Within PBEsol, Si: the Si(001) surface with 4 Cl added and 2 Si removed, structure d079f7 is found to have an energy relative to the initial configuration of -0.80 eV.
Within DFT (r2SCAN), Tb2HfN2S2 (space group P21/c) is found to have a volume of 18 Å³ per atom.
Within DFT (r2SCAN), Al4 Ba1 N1 Na1 O6 (space group #216) is found to have a mass density of 3.93 g/cm^3 and an E_coh of 5.90 eV per atom.
A (001)-oriented surface of As2 Rb1 Rh2 (space group #139) was studied in r2SCAN+rVV10, where its surface formation energy equals 0.5 J/m2.